First-principles data

Ga3Te3I (Pnma, orthorhombic)
functional: r2SCAN+rVV10
energy above the convex hull: 0.0 meV per atom
cohesive energy of the solid: 3.05 eV per atom
crystal density: 5.31 g/cc
ΔEf with SOC: -0.457 eV per atom